Computed values

Compound & Symmetry & Theory & Theoretical band gap [eV] & experiment \\
\hline
AsSbS3 & C2/m, monoclinic & HSE06 & 1.33 & AsSbS3 (amorphous): optical gap 1.87 eV (film, 298 K, indirect allowed Tauc fit, after 532 nm laser illumination, optical transmission) \\